DFT results

Calculations on Sr3LaSbTe3 [P4/mmm] with r2SCAN+rVV10 yield a percentage of total facet area from the dominant form in the equilibrium morphology of 68 % and a flatness of the Wulff polyhedron of 1.

Calculations on BaTi8Sn7O24 [R3] with r2SCAN yield a percentage of total facet area from the dominant form in the equilibrium morphology of 74 %, a particle elongation (Gibbs–Wulff construction) of 1 and a formation energy of a 5 nm nanoparticle of -2.587 eV atom⁻¹.

With r2SCAN, we obtain for Hf12GaC9Bi6 [P-31m] a percentage of total facet area from the dominant form in the equilibrium morphology of 87 %, a flatness of the Wulff polyhedron of 13.36 and a particle elongation (Gibbs–Wulff construction) of 1.

Calculations on NaHf4Sn2B6 [P-3m1] with r2SCAN yield a percentage of total facet area from the dominant form in the equilibrium morphology of 53 %, a particle elongation (Gibbs–Wulff construction) of 1 and a sphericity of the Wulff shape of 0.80.

Calculations on KHf4Zr2N7 [R-3m] with r2SCAN yield a percentage of total facet area from the dominant form in the equilibrium morphology of 58 %, a particle elongation (Gibbs–Wulff construction) of 1 and a sphericity of the Wulff shape of 0.69.

With r2SCAN+rVV10, we obtain for In3Se4 [R-3m] (face: (2 0 5)) a percentage of total facet area from the dominant form in the equilibrium morphology of 61 % and a particle elongation (Gibbs–Wulff construction) of 1.

Calculations on Y3InAs2Te2 [R3m] with r2SCAN yield a percentage of total facet area from the dominant form in the equilibrium morphology of 81 %, a flatness of the Wulff polyhedron of 8.67 and a particle elongation (Gibbs–Wulff construction) of 1.

Calculations on LiNb12C9S6 [P-31m] with r2SCAN yield a percentage of total facet area from the dominant form in the equilibrium morphology of 75 %, a flatness of the Wulff polyhedron of 6.48, a particle elongation (Gibbs–Wulff construction) of 1 and a sphericity of the Wulff shape of 0.54.

Calculations on Mo4S35 [P-1] with r2SCAN+D4 yield a percentage of total facet area from the dominant form in the equilibrium morphology of 62 % and a formation energy of a 5 nm nanoparticle of -0.192 eV atom⁻¹.

With r2SCAN, we obtain for HfTaC2 [I41/amd] (remark: 100% if the elements aren't told apart) a percentage of total facet area from the dominant form in the equilibrium morphology of 67 %.

Calculations on Rb3Al2Si2 [I4/mmm] with r2SCAN+rVV10 yield a percentage of total facet area from the dominant form in the equilibrium morphology of 57 % and a particle elongation (Gibbs–Wulff construction) of 1.

With r2SCAN+rVV10, we obtain for Cs2InBTe5 [Pc] a percentage of total facet area from the dominant form in the equilibrium morphology of 36 %.

With r2SCAN+rVV10, we obtain for CsZr3N4 [R-3m] a percentage of total facet area from the dominant form in the equilibrium morphology of 63 %, a particle elongation (Gibbs–Wulff construction) of 1, a sphericity of the Wulff shape of 0.59 and a formation energy of a 5 nm nanoparticle of -1.515 eV atom⁻¹.

Calculations on NaLa6Hf10Se6S20 [C2/m] with r2SCAN yield a percentage of total facet area from the dominant form in the equilibrium morphology of 74 %, a flatness of the Wulff polyhedron of 5.09, a particle elongation (Gibbs–Wulff construction) of 1.12 and a formation energy of a 5 nm nanoparticle of -1.923 eV atom⁻¹.

Calculations on CsKLa2Th2Ti2O12 [Pmma] with r2SCAN yield a percentage of total facet area from the dominant form in the equilibrium morphology of 86 % and a particle elongation (Gibbs–Wulff construction) of 1.

With r2SCAN, we obtain for ordered Cs0.5Rb0.5BaHfTaO6 [Amm2] a percentage of total facet area from the dominant form in the equilibrium morphology of 81 %.

With r2SCAN+U, we obtain for Cr3SbO6 [P2/c] a percentage of total facet area from the dominant form in the equilibrium morphology of 61 %.

With r2SCAN+rVV10, we obtain for KTi4O3N2 [P-6m2] a percentage of total facet area from the dominant form in the equilibrium morphology of 53 %, a particle elongation (Gibbs–Wulff construction) of 1, a sphericity of the Wulff shape of 0.79 and a formation energy of a 5 nm nanoparticle of -2.335 eV atom⁻¹.

Calculations on Cs2Ba3Mn2Mo3O20 [I-4] with r2SCAN yield a percentage of total facet area from the dominant form in the equilibrium morphology of 67 %, a flatness of the Wulff polyhedron of 4.59, a particle elongation (Gibbs–Wulff construction) of 1 and a formation energy of a 5 nm nanoparticle of -2.234 eV atom⁻¹.

With r2SCAN+rVV10, we obtain for Mg3S8 [R-3] (remark: with most of the surface rearranged) a percentage of total facet area from the dominant form in the equilibrium morphology of 52 % and a flatness of the Wulff polyhedron of 1.

With r2SCAN+rVV10, we obtain for Zn3TeSe2 [Cc] a percentage of total facet area from the dominant form in the equilibrium morphology of 32 % and a sphericity of the Wulff shape of 0.90.

With r2SCAN+rVV10, we obtain for Ba3(O2)7 [C2/m] (face: (2 2 -1)) (remark: with most of the surface rearranged) a percentage of total facet area from the dominant form in the equilibrium morphology of 57 %, a particle elongation (Gibbs–Wulff construction) of 1.03 and a sphericity of the Wulff shape of 0.76.